{"formula": "In4AlPAs4", "sg": "Imm2", "case": "+2% uniaxial strain along [100]", "xc": "r²SCAN+D4", "ΔE vs. the undeformed cell [meV per atom]": 2.820, "applied uniaxial stress (σ > 0 for tension) [GPa]": 1.696}
{"formula": "Al4BNP4", "sg": "R3m", "xc": "r²SCAN+SOC", "enthalpy of formation [eV/atom]": -0.55}
{"formula": "FeIr4", "sg": "I4/m", "xc": "HISS", "remark": "not the ground state", "calculated bandgap [eV]": 0.00}
{"formula": "HgPdAu6", "sg": "I4/mmm", "xc": "MS0", "enthalpy of formation [eV/atom]": -0.05}
{"formula": "stannite Cu2CdSiTe4", "sg": "I-42m", "xc": "PET-OMAD-S+D3(BJ) (machine-learned potential)", "lowest q = 0 optical phonon frequency ν_opt (minus sign if imaginary) [cm^-1]": 35.46}
{"formula": "dizirconium carbide (Zr2C)", "sg": "P-3m1", "xc": "hybrid DFT (HSE06)", "remark": "without LO-TO splitting", "highest-frequency Γ mode without LO–TO splitting [cm^-1]": 567}
{"formula": "Sr3Al2SnGe", "sg": "Imm2", "xc": "DFT (r2SCAN)", "lowest q = 0 optical phonon frequency ν_opt (minus sign if imaginary) [cm^-1]": 59.02}
{"formula": "Sc6Bi2SbS3", "sg": "C2/m", "case": "-1.6% uniaxial strain along [010]", "xc": "HISS", "volume per atom [Å^3/atom]": 21.3}
{"formula": "Cs2PdTe2", "sg": "Immm", "xc": "PET-OMAD-S (machine-learned potential)", "VRH shear modulus G [GPa]": 7.41, "Hill-averaged Young's modulus [GPa]": 19.92, "Poisson's ratio (Voigt–Reuss–Hill average)": 0.343, "longitudinal sound velocity vl (polycrystalline) [km s⁻¹]": 2.353, "transverse sound velocity vt of the polycrystalline aggregate [km s⁻¹]": 1.149, "elastic Debye temperature θD [K]": 115.2}
{"formula": "MgRhCuGa", "sg": "F-43m", "xc": "DFT-PBEsol", "volume per atom [Å^3/atom]": 13.8}
{"formula": "Sr3Sc2O6", "sg": "I4/mmm", "case": "-2.4% biaxial strain in the (001) plane", "xc": "HSE06+BSE", "Eb (lowest direct exciton) [eV]": 0.715, "n at 589 nm including e–h interaction": 1.979}
{"formula": "Li2MgZn", "sg": "Fm-3m", "xc": "PET-OMAD-S (machine-learned potential)", "lowest q = 0 optical phonon frequency ν_opt (minus sign if imaginary) [cm^-1]": 136.3}
{"formula": "ScTlSnBr6", "sg": "P312", "case": "+1.5% uniaxial strain along [1-100], other dimensions held", "xc": "DFT (r2SCAN)", "⟨dNN⟩ [angstrom]": 2.777, "shortest Sc–neighbor distance in the first coordination shell [angstrom]": 2.667, "maximum first-shell Sc–neighbour separation r_max [angstrom]": 2.673}
{"formula": "LaY5Cl6", "sg": "Cm", "xc": "SevenNet-l3i5 (machine-learned potential)", "remark": "doubtful: it includes the strain energy of another functional's geometry", "energy of mixing ΔE_mix (reference states: YCl and LaCl, both in space group R-3m) [meV per atom]": 16.81}
{"formula": "In4SiGeS2Te4", "sg": "Amm2", "case": "at 1 GPa", "xc": "DFT-PBEsol", "a-axis lattice constant [angstrom]": 5.873, "b [angstrom]": 5.862, "c lattice constant [angstrom]": 17.48, "density ρ [g/cm^3]": 6.262, "⟨dNN⟩ [angstrom]": 2.742, "shortest Si–neighbor distance in the first coordination shell [angstrom]": 2.331}
{"formula": "GaAl3N3As", "sg": "Cm", "xc": "DFT (r2SCAN)", "remark": "without LO-TO splitting", "highest-frequency Γ mode without LO–TO splitting [cm^-1]": 650}